Computed values

compound & space group & method & result \\
\hline
Na$_2$SrSn$_3$O$_8$ & R3m & HSE & calculated E$_{gap}$ 3.55 eV \\
C18H14O & P21 & r2SCAN+rVV10 & H–O nearest-neighbor distance 0.99 angstrom; C–H nearest-neighbor distance 1.07 angstrom; NN C–C separation 1.21 angstrom \\
CaY$_2$MoO$_6$ & P1 & r2SCAN+U & magnetic moment per atom 0.00 μB per atom \\
C$_{20}$H$_{10}$F$_8$O$_4$ & P$\bar{1}$ & r2SCAN+rVV10 & ΔE(VB1–VB2) 0.01 eV \\